Computed values

Compound & Symmetry & Case & Theory & Remark & Result \\
\hline
CoPtNiSi3 & R3m & neutral Pt-on-Ni antisite, 24-atom cell & LDA & - & N(E) within ~0.4 eV of E$_{F}$ 0.481 states/eV per atom \\
tetragonal MnAuAg(110) surface & I4mm & 9.4 Å film & PBEsol+DMFT & - & maximum long-time d-shell magnetic moment in the paramagnetic phase 3.979 μB; largest instantaneous d-electron local moment 4.037 μB \\
tetragonal Sr$_{8}$AuAs$_{5}$ & I$\bar{4}$ & neutral gold on the arsenic site (site 1 of 2), 28-atom cell, from the pure elements & r2SCAN & - & formation energy 2.28 eV \\
Sr2CoReO6 & P21/c & Cl substituting for O (site 1 of 3), 1 in 24 & PBEsol & not the ground state & total spin magnetic moment of the cell 7 μB; highest spin moment of any atom 2.228 μB \\
Sc2MoO6 & P42/mnm & - & r2SCAN+D3(BJ)-ATM & doubtful & effective mass of electrons 3.49 m_e \\
monoclinic MoReS$_{3}$Te & Pm & free-standing 2D crystal, 2 layers & rVV10 & doubtful: the cells may differ in a second way, such as a distortion that only some of them made, so their differences needn't come from the stated change & N(E) within ~0.2 eV of E$_{F}$ 0.653 states/eV per atom \\
orthorhombic Sc$_{3}$VO$_{7}$ & C222$_{1}$ & molybdenum substitutional on vanadium, 1 in 4 & r2SCAN & - & energy of substitution 1.66 eV \\
CoCuAu4Sn8 & P-1 & - & r2SCAN & - & average distance from Cu to its 8 nearest neighbors 2.702 Å \\
Ru2CuAl3 & P4/mmm & - & r2SCAN & - & average volume per atom 13.2 Å³ per atom \\
tetragonal Ti$_{2}$MnPd$_{9}$ & P4/mmm & - & r2SCAN & - & N(E) within ~0.4 eV of E$_{F}$ 0.521 states/eV per atom; spin polarization P close to the Fermi level 5.53 %; highest spin moment of any atom 4.141 μB \\
rhombohedral RbCl & R3m & sulfur substitutional on chlorine (site 2 of 2), 1 in 14 & PBEsol & - & energy of substitution 3.47 eV \\
Y2Ni4AuAs3 & P-4m2 & - & r2SCAN & - & N(E) within ~0.4 eV of E$_{F}$ 0.572 states/eV per atom \\
hexagonal WTe$_{2}$ & P$\bar{6}$m2 & free-standing 2D crystal, 3 layers & rVV10 & - & theoretical E$_{g}$ (direct) 0.934 eV \\
Ba3CaFe2O9 & P-3m1 & Ga substituting for Fe, 1 in 6 & HLE17 & - & total spin magnetic moment of the cell 1 μB; highest spin moment of any atom 2.635 μB \\
Mg3Y2Au4 & P-3m1 & - & LDA & doubtful: it includes the strain energy of another functional's geometry & heat of formation -0.67 eV atom⁻¹ \\
trigonal InAl$_{3}$P$_{2}$Sb$_{2}$(11$\bar{2}$0) surface & P3m1 & 8.3 Å film & LDA & - & electron affinity χ 4.04 eV \\
tetragonal SrRuPF(100) surface & P4/nmm & 4.0 Å film & HSE06 & - & theoretical E$_{g}$ (direct) 0.581 eV \\
Mg2Ag4SnGeSe8 & C2 & - & r2SCAN-L & doubtful: it includes the strain energy of another functional's geometry & heat of formation -0.53 eV atom⁻¹ \\
SbSeCl & P21/m & neutral Se-on-Sb antisite, 24-atom cell & TASK & - & total spin magnetic moment of the cell 0.992 μB; highest spin moment of any atom 0.293 μB \\
hexagonal Zn$_{4}$Al$_{3}$ & P6$_{3}$/m & neutral aluminum on the zinc site (next to 3 Al and 9 Zn), 28-atom cell & optB86b-vdW & - & N(E) within ~0.4 eV of E$_{F}$ 0.360 states/eV per atom \\
orthorhombic ordered GaP$_{0.875}$As$_{0.125}$ & Fmm2 & antimony substitutional on phosphorus (site 3 of 3), 1 in 14 & PBEsol & - & energy of substitution 1.02 eV \\
MgYAl4 & P-3m1 & Sn substituting for Mg, 1 in 6 & r2SCAN & - & a-axis length 5.538 Å; unit-cell parameter c 8.741 Å; avg. dopant–NN distance (16 neighbors) 3.250 Å; relative change in volume per atom 0.622 % \\
cubic Ba$_{3}$SnN & Pm$\bar{3}$m & - & rev-vdW-DF2 & - & N(E) within ~0.4 eV of E$_{F}$ 1.153 states/eV per atom \\
rhombohedral SrCaRhGa(11$\bar{2}$0) surface & R3m & 8.5 Å film & HSE06 & - & vacuum work function 2.98 eV \\
orthorhombic Sr$_{2}$Rh$_{3}$Sb$_{4}$ & Fmmm & - & r2SCAN & - & a-axis length 6.004 Å; cell length b 10.64 Å; unit-cell parameter c 13.49 Å; theoretical density 7.477 g cm⁻³; mean distance to the closest neighbouring atom 2.815 Å; minimum nearest-neighbour distance 2.623 Å \\
monoclinic Sn$_{4}$GeS$_{4}$Se & Cm & - & PBEsol & - & theoretical ε(lowest unoccupied) − ε(highest occupied) 0.050 eV \\
rhombohedral HfPd$_{3}$(0001) surface & R$\bar{3}$m & 4.6 Å film & TM & - & vacuum work function 4.81 eV \\
orthorhombic ordered PbS$_{0.75}$Se$_{0.25}$(100) surface & Pmmn & 10.5 Å film & HSE06 & - & theoretical E$_{g}$ (direct) 0.432 eV \\
CuAl2-type AgIn$_{2}$ & - & arsenic substitutional on indium, 1 in 16 & HSE06 & - & N(E) within ~0.4 eV of E$_{F}$ 0.322 states/eV per atom \\
tetragonal MgCN$_{2}$ & I$\bar{4}$2d & - & CHGNet 0.3.0 (machine-learned potential) & - & average volume per atom 14.3 Å³ per atom \\
Mg2Zn2S3Te & Cm & (010) surface, 8.0 Å film & HSE12 & - & theoretical VBM–CBM gap 3.85 eV \\
orthorhombic SrO$_{2}$ & Cmcm & barium substitutional on strontium, 25% Ba & PBEsol & - & theoretical widest band gap in the vicinity of the Fermi level 2.541 eV; theoretical ε(lowest unoccupied) − ε(highest occupied) 2.541 eV \\